DFT results

1. Ca2AgSi3 in Fmmm, Pd substituting for Ag, 1 in 4: PET-MAD-S 1.6 (machine-learned potential) substitutional energy -1.43 eV
2. NaMg2AlSe4 in I-42m: r²SCAN E_form -1.34 eV/atom